Calculated properties

| Formula | Symmetry | Method | Magnetic moment per atom [μ_B/atom] |
|---|---|---|---|
| monoclinic Sb3O6B | P2_1 | r2SCAN+rVV10 | 0.00 |
| monoclinic Ti2MgBi2PbO9 | Cm | HSE06 | 0.00 |
| hexagonal SnGaNaP2 | P6_3mc | HSE06 | 0.00 |
| rhombohedral Al8Mn2C5 | R-3m | r²SCAN | 0.00 |